wurtzite gallium mononitride (space group P6₃mc, hexagonal), Ru_Ga, net spin 1 μB at charge 0 and 2 μB at charge -1, in a metastable form at charge -1 / r²SCAN (remark: the carrier changes its orbital on the way; one charge would lose its carrier to a band; such barriers missed their lab check, and real ones can be far lower) / classical barrier for electron capture at charge state 0 (configuration-coordinate diagram): 0.28 eV / Marcus barrier for electron capture in charge state 0: 0.27 eV / Marcus hole-capture barrier, q = -1: 1.91 eV
monoclinic hafnium dioxide, (Hᵢ + La_Hf) complex, net spin 0 μB at charge 0 and 1 μB at charge -1 / r²SCAN (remark: one charge is never the lowest (negative U); one charge would lose its carrier to a band; from an extrapolated curve; such barriers missed their lab check, and real ones can be far lower) / classical barrier for electron capture at charge state 0 (configuration-coordinate diagram): 0.24 eV / Marcus barrier for electron capture in charge state 0: 0.25 eV
InGaZnO₄ (indium gallium zinc oxide) (space group P2/m, monoclinic), Cr_Ga, with its cations ordered, net spin 1 μB at charge +2 and 2 μB at charge +1 / r²SCAN (remark: such barriers missed their lab check, and real ones can be far lower) / classical barrier for electron capture at charge state +2 (configuration-coordinate diagram): 0.20 eV
beta-trisilicon tetranitride (space group P6₃/m, hexagonal), V_N, on the N site with 3 Si neighbours at a mean 1.73 Å, net spin 0 μB at charge +3 and 1 μB at charge +2 / DD-r2SCAN (remark: one charge is never the lowest (negative U); from an extrapolated curve; such barriers missed their lab check, and real ones can be far lower) / classical barrier for electron capture at charge state +3 (configuration-coordinate diagram): 1.49 eV
diamond cubic elemental silicon, (Clᵢ + S_Si) complex, net spin 0 μB at charge +1 and 1 μB at charge 0 / HSE (remark: it has rearranged away from the named sites; one vibration describes it poorly; from an extrapolated curve; such barriers missed their lab check, and real ones can be far lower) / classical barrier for electron capture at charge state +1 (configuration-coordinate diagram): 0.02 eV / Marcus barrier for electron capture in charge state +1: 0.03 eV / Marcus hole-capture barrier, q = 0: 0.29 eV
quartz (silicon(IV) oxide) (space group P3₂21, trigonal), Ptᵢ, net spin 0 μB at charge 0 and 1 μB at charge -1 / r²SCAN (remark: one charge is never the lowest (negative U); one vibration describes it poorly; from an extrapolated curve; such barriers missed their lab check, and real ones can be far lower) / classical barrier for electron capture at charge state 0 (configuration-coordinate diagram): 0.12 eV / Marcus barrier for electron capture in charge state 0: 0.09 eV / Marcus hole-capture barrier, q = -1: 1.38 eV
4H-carborundum, Nᵢ, net spin 0 μB at charge +1 and 1 μB at charge 0 / HISS (remark: from an extrapolated curve; such barriers missed their lab check, and real ones can be far lower) / classical barrier for electron capture at charge state +1 (configuration-coordinate diagram): 1.99 eV